| compound | case | theory | remark | result |
|---|---|---|---|---|
| Ca-Si co-doped wurtzite Al$_{0.75}$Sc$_{0.25}$N with 2.08% Ca and 2.08% Si on the cation sites | zero stress, single Al$_{34}$Sc$_{12}$SiCaN$_{48}$ SQS, monodomain state | r2SCAN+rVV10 | this method missed its lab check | d33 piezoelectric coefficient 13.9 pm/V; d31 piezoelectric coefficient -5.3 pm/V; d15 piezoelectric coefficient -3.0 pm/V; effective d33,f of a film clamped by its substrate, along c 8.54 pm/V |
| wurtzite AlN with Li on 2.08% of the cation sites and Si on 4.17% of the cation sites | stress-free, one quasi-random Al45Si2LiN48 cell, single domain | r2SCAN+rVV10 | this method missed its lab check | d33 piezoelectric coefficient 5.3 pm/V; d31 piezoelectric coefficient -2.1 pm/V; d15 piezoelectric coefficient -2.6 pm/V; effective d33,f of a film clamped by its substrate, along c 4.06 pm/V |
| orthorhombic Pca2_1 Hf$_{0.5}$Zr$_{0.5}$O$_{2}$ doped with Ge on 6.25% of the cation sites, with uncompensated vacancies on 3.12% of the O sites | fully relaxed, one Hf$_{15}$Zr$_{15}$Ge$_{2}$O$_{62}$ special quasirandom structure (SQS), single-domain, x_1 along the long axis and x_3 along P, with P referenced to fluorite | HSE06 hybrid DFT | not checked against measurements; functionals disagree widely | d33 piezoelectric coefficient -1.9 pm/V; effective d33,f of a film clamped by its substrate, along c -3.83 pm/V |
| wurtzite ZnO with Be on 8.33% of the cation sites | stress-free, one quasi-random Zn44Be4O48 cell, single domain | r2SCAN+rVV10 | this method missed its lab check | d33 piezoelectric coefficient 11.0 pm/V; d31 piezoelectric coefficient -5.5 pm/V; d15 piezoelectric coefficient -12.5 pm/V; effective d33,f of a film clamped by its substrate, along c 5.48 pm/V |
| wurtzite ZnO doped with 16.7% Mg on the cation sites | zero stress, single Zn$_{40}$Mg$_{8}$O$_{48}$ SQS, monodomain state | r2SCAN meta-GGA | the same calculation in r2SCAN+rVV10 missed its lab check | d33 piezoelectric coefficient 12.6 pm/V; d31 piezoelectric coefficient -6.0 pm/V; d15 piezoelectric coefficient -11.9 pm/V; effective d33,f of a film clamped by its substrate, along c 6.28 pm/V |
| wurtzite AlN doped with 25% Dy on the cation sites | zero stress, single Al$_{36}$Dy$_{12}$N$_{48}$ SQS, monodomain state | DFT (PBEsol) | the same calculation in r2SCAN+rVV10 missed its lab check | d33 piezoelectric coefficient 13.5 pm/V; d31 piezoelectric coefficient -5.8 pm/V; d15 piezoelectric coefficient -5.1 pm/V; effective d33,f of a film clamped by its substrate, along c 7.91 pm/V |
| wurtzite Zn0.67Mg0.33O with Li on 8.33% of the cation sites and compensating vacancies on 4.17% of the O sites | stress-free, one quasi-random Zn28Mg16Li4O46 cell, single domain | DFT (PBEsol) | the same calculation in r2SCAN+rVV10 missed its lab check | d33 piezoelectric coefficient 16.9 pm/V; d31 piezoelectric coefficient -7.5 pm/V; d15 piezoelectric coefficient -11.7 pm/V; effective d33,f of a film clamped by its substrate, along c 8.70 pm/V |
| wurtzite GaN with Li on 2.08% of the cation sites and Si on 4.17% of the cation sites | stress-free, one quasi-random Ga45Si2LiN48 cell, single domain | DFT (PBEsol) | the same calculation in r2SCAN+rVV10 missed its lab check | d33 piezoelectric coefficient 2.8 pm/V; d31 piezoelectric coefficient -1.5 pm/V; d15 piezoelectric coefficient -3.3 pm/V; effective d33,f of a film clamped by its substrate, along c 2.04 pm/V |
| wurtzite AlN with Sc on 16.7% of the cation sites | stress-free, one quasi-random Al40Sc8N48 cell, single domain | DFT-LDA | - | d33 piezoelectric coefficient 12.9 pm/V; d31 piezoelectric coefficient -4.9 pm/V; d15 piezoelectric coefficient -3.0 pm/V; effective d33,f of a film clamped by its substrate, along c 8.10 pm/V |
| wurtzite AlN doped with 4.17% Lu on the cation sites | zero stress, single Al$_{46}$Lu$_{2}$N$_{48}$ SQS, monodomain state | DFT-LDA | the same calculation in r2SCAN+rVV10 missed its lab check | d33 piezoelectric coefficient 6.9 pm/V; d31 piezoelectric coefficient -2.9 pm/V; d15 piezoelectric coefficient -3.3 pm/V; effective d33,f of a film clamped by its substrate, along c 4.97 pm/V |
| polar orthorhombic (Pca21) HfO2 with Al on 12.5% of the cation sites and compensating vacancies on 3.12% of the O sites | stress-free, one quasi-random Hf28Al4O62 cell, single domain, axis 1 the long one and 3 along the polarization as counted from fluorite | r2SCAN+rVV10 | not checked against measurements; a more distorted form of the stress-free polar phase is lower; uncertain, as one strain is very soft | d33 piezoelectric coefficient -5.6 pm/V; d31 piezoelectric coefficient -7.9 pm/V; d32 piezoelectric coefficient -0.8 pm/V; d15 piezoelectric coefficient -4.8 pm/V; d24 piezoelectric coefficient 4.4 pm/V |
| AlN (wurtzite), Sc content 41.7% of all cation sites, Sc in alternate (0001) layers only | Al$_{28}$Sc$_{20}$N$_{48}$ supercell, cell relaxed to zero stress, no domain walls | r2SCAN meta-GGA | - | d33 piezoelectric coefficient 15.8 pm/V; d31 piezoelectric coefficient -6.2 pm/V; d15 piezoelectric coefficient -3.5 pm/V; effective d33,f of a film clamped by its substrate, along c 8.47 pm/V |
| wurtzite AlN doped with 33.3% Sb on the cation sites | zero stress, single Al$_{32}$Sb$_{16}$N$_{48}$ SQS, monodomain state | DFT (PBEsol) | the same calculation in r2SCAN+rVV10 missed its lab check; the gap is narrow, which makes responses unsure; functionals disagree widely | d33 piezoelectric coefficient 5.0 pm/V; effective d33,f of a film clamped by its substrate, along c 4.77 pm/V |
| Pca2_1 ZrO$_{2}$:(Al,Ce) with 6.25% Al and 3.12% Ce on the cation sublattice and 1.56% charge-compensating V_O on the O sublattice | fully relaxed, one Zr$_{29}$Al$_{2}$CeO$_{63}$ special quasirandom structure (SQS), single-domain, x_1 along the long axis and x_3 along P, with P referenced to fluorite | DFT-LDA | not checked against measurements | d33 piezoelectric coefficient -4.7 pm/V; d31 piezoelectric coefficient 0.9 pm/V; d32 piezoelectric coefficient -3.6 pm/V; d15 piezoelectric coefficient -1.3 pm/V; d24 piezoelectric coefficient 11.6 pm/V; effective d33,f of a film clamped by its substrate, along c -5.57 pm/V |
| polar Pca2₁ ZrO$_{2}$ containing Sr on 6.25% of cation sites together with compensating O-site vacancies on 3.12% of O sites | fully relaxed, one Zr$_{30}$Sr$_{2}$O$_{62}$ special quasirandom structure (SQS), single-domain, x_1 along the long axis and x_3 along P, with P referenced to fluorite | r2SCAN meta-GGA | not checked against measurements | d33 piezoelectric coefficient -1.9 pm/V; d31 piezoelectric coefficient -2.0 pm/V; d32 piezoelectric coefficient -4.9 pm/V; d15 piezoelectric coefficient -6.3 pm/V; d24 piezoelectric coefficient 6.9 pm/V; effective d33,f of a film clamped by its substrate, along c -4.06 pm/V |
| Pca2_1 ZrO$_{2}$:(Gd,Ga) with 6.25% Gd and 6.25% Ga on the cation sublattice and 3.12% charge-compensating V_O on the O sublattice | fully relaxed, one Zr$_{28}$Gd$_{2}$Ga$_{2}$O$_{62}$ special quasirandom structure (SQS), single-domain, x_1 along the long axis and x_3 along P, with P referenced to fluorite | DFT (PBEsol) | not checked against measurements; uncertain, as one strain is very soft; functionals disagree widely | d33 piezoelectric coefficient -0.9 pm/V |